Calculated properties

formula; theory; result
LAU-type SiGeO4 containing 1 sulfur bridges; PBE perturbation theory for the electronic part and Born charges, with r2SCAN-D4 force constants; zero-frequency dielectric constant 3.90
TON-framework SiO2 containing 1 –NH– bridges; PBE-D4; "zero-frequency dielectric constant 3.68; energy released on binding H2O 47.8 kJ/mol; mass density 1.98 g/cm^3"
TON-framework SiGeO4 containing 2 –CF2– bridges; PBE-D4; "zero-frequency dielectric constant 4.33; energy released on binding H2O 36.4 kJ/mol; mass density 2.63 g/cm^3"
CHA-SiO2 (0 S bridges); PBE-D4; "zero-frequency dielectric constant 2.90; energy released on binding H2O 27.1 kJ/mol; mass density 1.48 g/cm^3"
zinc zeolitic imidazolate framework with fluorine in the 2-position and nitrogen in the 4,5-positions; PBE perturbation theory with r2SCAN-D4 force constants; zero-frequency dielectric constant 1.93